Calculated properties

orthorhombic Y₂SiGe (Amm2)
functional: r2SCAN meta-GGA
transverse speed of sound in a polycrystal: 3.514 km/s
elastic Debye temperature: 411.6 K

Li2CdSiS2Se2 (C2)
functional: HSE06 hybrid DFT
transverse speed of sound in a polycrystal: 2.336 km/s
elastic Debye temperature: 276.6 K

tetragonal Cr₃HfN₂ (P4mm)
functional: DFT (PBEsol)
remark: doubtful
transverse speed of sound in a polycrystal: 4.015 km/s
elastic Debye temperature: 599.9 K

orthorhombic AlY (Cmcm)
functional: DFT (PBEsol)
transverse speed of sound in a polycrystal: 3.016 km/s
elastic Debye temperature: 346.6 K

hexagonal Pd₂ZrMg (P6₃/mmc)
functional: r2SCAN meta-GGA
transverse speed of sound in a polycrystal: 2.258 km/s
elastic Debye temperature: 289.6 K

Ta3Ag (Cmmm), at 8 GPa
functional: HSE06 hybrid DFT
transverse speed of sound in a polycrystal: 1.972 km/s
elastic Debye temperature: 256.7 K

orthorhombic NbGe (Immm)
functional: DFT (PBEsol)
transverse speed of sound in a polycrystal: 2.967 km/s
elastic Debye temperature: 382.4 K

CaMg2S3 (C2/c)
functional: PET-OMAD-S (machine-learned potential)
transverse speed of sound in a polycrystal: 4.124 km/s
elastic Debye temperature: 509.0 K

Pb2MnWO6 (P21/c)
functional: r2SCAN meta-GGA
remark: not the ground state
transverse speed of sound in a polycrystal: 1.922 km/s
elastic Debye temperature: 273.8 K

monoclinic PtCu₃RuTa (Cc)
functional: PET-MAD-S 1.6 (machine-learned potential)
transverse speed of sound in a polycrystal: 2.518 km/s
elastic Debye temperature: 353.2 K

orthorhombic BiScO₄ (Cmmm)
functional: DFT-LDA
transverse speed of sound in a polycrystal: 3.292 km/s
elastic Debye temperature: 472.3 K

tetragonal Mn₃Co (P4/nmm)
functional: DFT (PBEsol)
remark: doubtful
transverse speed of sound in a polycrystal: 4.034 km/s
elastic Debye temperature: 613.1 K